Computed values

Calculations on Ti7W5 (Cmmm) with PET-OMat-S (machine-learned potential) yield a shear modulus (Hill average) of 43.67 GPa, a Young's modulus (Hill average) of 119.6 GPa, a Poisson's ratio (Hill average) of 0.370, a longitudinal speed of sound in a polycrystal of 4.491 km/s, a transverse speed of sound in a polycrystal of 2.042 km/s and an elastic Debye temperature of 268.8 K.

With PET-OMAD-S (machine-learned potential), we obtain for double perovskite Ba2ZnMoO6 a shear modulus (Hill average) of 57.25 GPa, a Young's modulus (Hill average) of 150.3 GPa, an elastic constant C11 of 182.9 GPa, an elastic constant C12 of 108.7 GPa, an elastic constant C44 of 76.58 GPa and a Poisson's ratio (Hill average) of 0.312.